Calculated properties

| formula | system | method | remark | result |
|---|---|---|---|---|
| Al substituting for Si at the coincidence interface of C54 TiSi2(001) with bcc Ta(110) | one solute atom per 1.18 nm², matched at 6:15 surface cells, rotated by 10.7°, Ta strained by 1.6% and 0.2%, with a the shortest axis and c the longest | GGA-PBEsol | not checked against measurements; an idealized interface, with no sites tried inside the Ta | minimum segregation energy over all sites, relative to a substitutional site in bulk TiSi2 (negative if bound) -0.66 eV |
| substitutional Co on a Si site at the C54 TiSi2(001)/bilayer graphene coincidence interface | substituting for Si 2.0 Å from the interface plane, one solute atom per 0.59 nm², matched at 1:4 surface cells, rotated by 0.1°, graphene strained by -2.8% and -3.4%, with a the shortest axis and c the longest | r²SCAN+rVV10 | not checked against measurements; an idealized interface, with no sites tried inside the graphene | segregation energy relative to a substitutional site in bulk TiSi2 (negative = favorable segregation) -2.17 eV |
| Mg replacing Ti at the Si-terminated 3C-SiC(111)/C54 TiSi2(001) coincidence interface | substitution for Ti, distance to interface plane 1.0 Å, 1 solute/0.59 nm², 3:7 surface cells, twisted by 10.7°, SiC strained by 1.6% and 1% in plane, shortest axis a and longest c | r²SCAN | not checked against measurements; an idealized interface, with no sites tried inside the SiC | segregation energy relative to a substitutional site in bulk TiSi2 (negative = favorable segregation) -0.95 eV |
| Zn_Ti at the (113) twin boundary in C54 TiSi2 | substituting on the most open Ti site, one solute atom per 0.72 nm², with a the shortest axis and c the longest | r²SCAN | not checked against measurements | segregation energy relative to a substitutional site in bulk TiSi2 (negative = favorable segregation) -1.03 eV |